Compound	Space group	Case	Functional	Remark	Result
AuI	Cmme	S substituting for I, 1 in 16	HSE06+D3(BJ)	-	total magnetization of the cell 1 Bohr magnetons; largest local magnetic moment (spin contribution) 0.486 Bohr magnetons
cubic cesium sodium thallium fluoride (Cs2NaTlF6)	Fm-3m	O_F, 4.17% O	DFT (PBEsol)	-	total magnetization of the cell 1 Bohr magnetons; largest local magnetic moment (spin contribution) 0.878 Bohr magnetons
coesite (silica)	-	vanadium on the Si site (site 2 of 2), 1 in 8	DFT (PBEsol)	-	total magnetization of the cell 1 Bohr magnetons; largest local magnetic moment (spin contribution) 0.752 Bohr magnetons
wurtz-stannite HgCu2SiS4	-	Nb_Si, 1 in 4	DFT (LDA)	-	total magnetization of the cell 0.926 Bohr magnetons; largest local magnetic moment (spin contribution) 0.511 Bohr magnetons
rhombohedral ThLiNSe	R-3m	Pb_Li, 1 in 8	hybrid DFT (HSE06)	doubtful	total magnetization of the cell 0.500 Bohr magnetons; largest local magnetic moment (spin contribution) 0.081 Bohr magnetons
trigonal niobium digermanide (NbGe2)	P3212	Mn_Nb, 1 in 9	optB86b-vdW	doubtful	total magnetization of the cell 1.742 Bohr magnetons
monoclinic ordered Mg0.2Cd0.4Hg0.4Te	Cm	Sb_Cd (site 2 of 2), 1 in 6	r²SCAN+D4	doubtful: the moment doesn't fit the electron count, so bands are partly filled on this k-mesh	total magnetization of the cell 0.778 Bohr magnetons; largest local magnetic moment (spin contribution) 0.283 Bohr magnetons
orthorhombic calcium metagermanate perovskite	-	B_Ge, 1 in 8	DFT (PBEsol)	-	total magnetization of the cell 1 Bohr magnetons; largest local magnetic moment (spin contribution) 0.374 Bohr magnetons
Ba2FeNbO6	Fm-3m	neutral Nb vacancy, 40-atom cell	DFT (r2SCAN)	not the ground state	total magnetization of the cell 15 Bohr magnetons; largest local magnetic moment (spin contribution) 3.788 Bohr magnetons
Ba5Cr5O14	P-3m1	Mo substituting for Cr (site 3 of 3), 1 in 5	LDA+U	not the ground state; doubtful: the run may have ended in a false, metastable or unconverged electronic or spin state	total magnetization of the cell 12 Bohr magnetons
monoclinic titanium tin platinum sulfide (TiSnPt2S8)	P2/m	neutral Sn_S (site 4 of 4), 24-atom cell	SCAN+rVV10	doubtful: the moment doesn't fit the electron count, so bands are partly filled on this k-mesh	total magnetization of the cell 0.740 Bohr magnetons; largest local magnetic moment (spin contribution) 0.283 Bohr magnetons
H2MnPO5	C2/c	N substituting for O (next to 1 P), 1 in 20	PBEsol+U	not the ground state	total magnetization of the cell 15 Bohr magnetons; largest local magnetic moment (spin contribution) 3.871 Bohr magnetons
titanium dioxide-II	-	Ir_Ti, 1 in 8	DFT (r2SCAN)	-	total magnetization of the cell 1 Bohr magnetons; largest local magnetic moment (spin contribution) 0.629 Bohr magnetons
rhombohedral barium nickel oxide (BaNi4O8)	R-3m	Si_O (site 1 of 2), 1 in 16	hybrid DFT (HSE06)	-	total magnetization of the cell 10 Bohr magnetons; largest local magnetic moment (spin contribution) 1.659 Bohr magnetons
Ba3SrNb2O9	P-3m1	Rb substituting for Ba (12-fold site), 1 in 9	DFT (PBEsol)	-	total magnetization of the cell 1 Bohr magnetons; largest local magnetic moment (spin contribution) 0.127 Bohr magnetons
orthorhombic TiClI2	Ama2	neutral Va_Cl, 32-atom cell	HISS	-	total magnetization of the cell 9 Bohr magnetons; largest local magnetic moment (spin contribution) 1.207 Bohr magnetons
PH4I	P4/nmm	Si substituting for P, 1 in 8	optB86b-vdW	doubtful: the moment doesn't fit the electron count, so bands are partly filled on this k-mesh	total magnetization of the cell 0.752 Bohr magnetons; largest local magnetic moment (spin contribution) 0.055 Bohr magnetons
monoclinic FeCa2SbO6	P21/c	neutral Va_Fe, 40-atom cell	BLYP	not the ground state	total magnetization of the cell 12 Bohr magnetons; largest local magnetic moment (spin contribution) 3.883 Bohr magnetons
beta-potassium borohydride	-	Zn substitutional on B, on 1 of 8 sublattice sites	DD-RSH-CAM	-	total magnetization of the cell 1 Bohr magnetons; largest local magnetic moment (spin contribution) 0.154 Bohr magnetons
monoclinic arsenic selenide (As2Se3)	C2/m	Mn_As (6-fold site), 1 in 12	rVV10	-	total magnetization of the cell 4 Bohr magnetons; largest local magnetic moment (spin contribution) 3.589 Bohr magnetons
LaYAl2O6	Imm2	neutral Al vacancy, 40-atom cell	vdW-DF-cx	-	total magnetization of the cell 3 Bohr magnetons; largest local magnetic moment (spin contribution) 0.424 Bohr magnetons
tetragonal FeGa5 intermetallic	I4/mcm	Zn_Ga (2-fold site), 1 in 20	DFT (PBEsol)	doubtful	total magnetization of the cell 2.925 Bohr magnetons
hexagonal Ru3Rh intermetallic	P-6m2	Co_Rh (site 2 of 2), 16.7% Co	hybrid DFT (HSE06)	doubtful	total magnetization of the cell 1.841 Bohr magnetons
trigonal ordered InTe0.125S0.25Se0.625	P3m1	P_S (site 1 of 2), 1 in 6	N12	doubtful	total magnetization of the cell 0.124 Bohr magnetons; largest local magnetic moment (spin contribution) 0.024 Bohr magnetons